First-principles data

indium gallium zinc oxide (InGaZnO4) [P2/m, no. 10], Tc replacing Ga, Ga and Zn arranged in rows, +3 charge state, total spin 1/2, symmetry close to Cs; DFT-HSE06; net spin on all the Ga atoms: 0.01 electrons; net spin on all the In atoms: 0.01 electrons; net spin on all the O atoms: 0.28 electrons; net spin on all the Tc atoms: 0.70 electrons; net spin on all the Zn atoms: 0.00 electrons